Calculated properties

According to r²SCAN, Ti5Fe4Au in P4/mmm has a near-Fermi-level density of states (DOS, window half-width ≈ 0.2 eV) of 0.439 states/eV per atom.

According to SOGGA11, Sr2LaMn2O7 in I4mm (spins ferromagnetic) has a net magnetic moment μ of 0.58 μB per atom.